Simulation summary

According to r2SCAN+U, NaLiCrCl6 (P312) has a μ_0M_s of 0.12 T and a spin polarization at E$_F$ of 100 %.
According to r²SCAN, Al$_3$Pd$_2$Sm (P6/mmm) has a small-sphere absorption in water over the 400–700 nm range of 19 μm²/μm³ and a small-sphere absorption in water over the 700–1350 nm range of 8.8 μm²/μm³.
At the r²SCAN level, Cu$_2$Mg$_4$Sr (P4$_2$/mnm) shows a volume of 22 A^3/atom.
According to r²SCAN, HfCu$_2$S$_3$ (C2/m) has an elastic modulus c$_{44}$ of 8.9 GPa, an elastic modulus c$_{55}$ of 31.4 GPa, an elastic modulus c$_{66}$ of 25.1 GPa, an elastic modulus c$_{15}$ of 23.5 GPa, an elastic modulus c$_{25}$ of 15.2 GPa and an elastic modulus c$_{35}$ of 20.3 GPa.